Computed values

Calculations on the (100) surface plane of HgZn<sub>2</sub>S<sub>2</sub>Se (Imm2) (7.9 Å film) with PBEsol yield an average nearest-neighbor distance of 2.336 Å, a z<sub>max</sub> − z<sub>min</sub> of the slab's atomic positions of 6.605 Å and a minimum nearest-neighbour distance of 2.256 Å.

With PBE, we obtain for Sc-site La (LaSc) in scandium tantalate (C2/c) (1 in 4) a ΔE<sub>sub</sub> of 0.15 eV.

With PBEsol, we obtain for Zn substituting for Al in InAlO3 (R3c) (1 in 8) a lattice constant a of 5.175 Å, a c lattice constant of 13.47 Å, an average bond length at the dopant site (6 nearest neighbors) of 2.068 Å and a relative variation of the volume per atom of 1.955 %.

Calculations on the neutral B vacancy (VB) in AlB2-type manganese diboride (24-atom cell) with revTPSS yield a mean density of states in a window of roughly ±0.4 eV centred on E<sub>F</sub> of 0.310 states/eV per atom, a total spin magnetic moment of the cell of 0.000 μ_B and a highest spin magnetic moment among all atomic sites of 2.283 μ_B.

Calculations on the (100) surface plane of silver (C2/m) (5.9 Å film) with PBE yield a surface energy of 0.90 J m-2. Experimentally, Ag (Fm-3m) has a mean surface energy of 1.13 J/m² (solid-vapor interface).

With r2SCAN, we obtain for TiCrB<sub>4</sub> (P6/mmm) a mean density of states in a window of roughly ±0.4 eV centred on E<sub>F</sub> of 0.328 states/eV per atom, a spin polarisation of the electronic states near the Fermi level of 58.51 % and a highest spin magnetic moment among all atomic sites of 2.269 μ_B.

With r2SCAN+D3(BJ), we obtain for a sheet of Sn2Pt2S7Se (Cm) (2 layers) a cleaving energy of 0.32 J m-2.

Calculations on the (11-20) surface plane of Sn<sub>2</sub>STe (R-3m) (6.4 Å film) with SCAN (remark: doubtful: it includes the strain energy of another functional's geometry) yield a surface energy of 0.45 J m-2.